Computed values

rev-vdW-DF2//r2SCAN+rVV10 gives the removal of one surface atom as SiF2(g) on H-passivated Si(111) (one H per top Si atom) in which 7.8 H/nm² have been swapped for F (surface area of 1.15 nm² per cell) (remark: not checked against measurements; an upper bound) a lowest-energy removal cost among the sites examined, any ligands taken off the surface of 4.36 eV. HSE06//r2SCAN+rVV10 gives the removal of one surface atom as GeF4(g) on initially bare Si0.5Ge0.5(100), with buckled dimers (p(2×2)), after adsorbing 3.3 HF per nm² (1.23 nm² cell) (remark: not checked against measurements; an upper bound; one random arrangement of the alloy) a lowest-energy removal cost among the sites examined, any ligands taken off the surface of 9.02 eV.